DFT results

Ruddlesden–Popper K2SrTa2O7; r2SCAN shifted to the HSE06 gap; long-wavelength index of refraction 1.93; clamped-ion dielectric permittivity ε(∞) 3.74; n at 589 nm 1.97; long-wavelength birefringence 0.052; birefringence at 589 nm 0.052; ν_d 33
ruthenium aluminum arsenide (Ru2AlAs) (No. 123); r²SCAN; interband part of Im ε(ω) at a photon energy of 3 eV 15; interband part of Im ε(ω) at a photon energy of 5 eV 9.3
intermetallic V4Cr3Co (No. 47); r²SCAN; compression modulus 135 GPa
K4Pm3AcO8 (R-3m); r²SCAN; nearest-neighbour bond length d(Pm–O) 2.40 angstrom; nearest-neighbour bond length d(Ac–O) 2.50 angstrom; nearest-neighbour bond length d(K–O) 2.79 angstrom
copper manganese bromide (CuMn3Br8) (No. 12); r2SCAN+U+rVV10; paramagnetic Curie–Weiss temperature -6.3 K
cobalt chromium nitride (CoCrN2) (No. 160); r²SCAN; interband part of Im ε(ω) at a photon energy of 3 eV 12; interband part of Im ε(ω) at a photon energy of 5 eV 5.1
Ge2ON2 (No. 36); r2SCAN shifted to the HSE06 gap; threshold energy for direct absorption of 1 per micrometer 4.69 eV; calculated absorption threshold measured from the band-gap energy 0.26 eV; threshold energy for direct absorption of 10 per micrometer 5.71 eV; linear absorption coefficient (direct transitions, 589 nm) 0.00 per μm; maximum theoretical PV efficiency for a 0.5-micrometer-thick absorber (direct absorption only) 0.0 %
NaPtI4 (C2/m); r2SCAN+rVV10; volume 33.4 Å³ per atom
sodium cadmium protactinium oxide (Na4Cd3PaO8) (No. 166); r²SCAN; electronic density of states at the Fermi level N(E_F) 0.23 per eV per atom
Ca2Pb3(AsO4)3Cl (P63/m); r²SCAN; E_above_hull 0.0 meV per atom; cohesive energy of the solid 4.62 eV/atom; ρ_calc 5.95 g/cm³; formation energy with SOC -1.870 eV/atom; vs experimental value: density 5.81 g/cm³ (hedyphane, average value for the mineral)
K4(H6TeO6)(P4O12)·2H2O (No. 15); r²SCAN; m_h* along a 7.6 m0; hole effective mass perpendicular to the ab plane 37 m0
MoSb2Se (No. 14); r²SCAN; ⟨q_Bader⟩(Mo) 0.73 e; ⟨q_Bader⟩(Sb) -0.06 e; ⟨q_Bader⟩(Se) -0.62 e